formula; symmetry; system; functional; calculated band gap [eV]
MoRuN2; P3m1, no. 156; at 5 GPa; r2SCAN meta-GGA; 0.0
In2ScAlN4; R3m, no. 160; using the Y2ScAlN4 cell parameters; LAK; 1.9
PtPd2Ni5Si8; Pm, no. 6; -3% isotropic strain within the (100) plane; DFT (PBEsol); 0.0
Ag5CuSn2; Pmm2, no. 25; uniaxial strain ε = +0.75% along [100]; PW91; 0.0